With r2SCAN, we obtain for GaSc2Zn in P4/mmm a density of electronic states g(E) within roughly 0.4 eV on either side of the Fermi level of 0.583 states/eV per atom.